| Crystal | Space group | Case | Method | Remark | Result |
|---|---|---|---|---|---|
| Hf2ZnC | R-3m | neutral C vacancy, 28-atom cell, from the pure elements | r2SCAN-L | doubtful: it includes the strain energy of another functional's geometry | defect formation energy 3.16 eV |
| orthorhombic SnPb$_{2}$TeO$_{4}$Br$_{2}$ | Amm2, orthorhombic | - | HSE | - | mean distance from Sn to its 4 nearest neighbours 2.254 Å |
| monoclinic ordered Hf$_{0.25}$Zr$_{0.75}$Cl$_{2}$ | Cm, monoclinic | - | MACE-MPA-0+D3(BJ) (machine-learned potential) | - | bulk modulus 36 GPa |
| tetragonal intermetallic Au$_{4}$Al | I4/m, tetragonal | neutral Al monovacancy (V$_\text{Al}$), Au-rich case, periodic cell with 25 atoms | SevenNet-l3i5 (machine-learned potential) | - | defect formation energy 0.15 eV |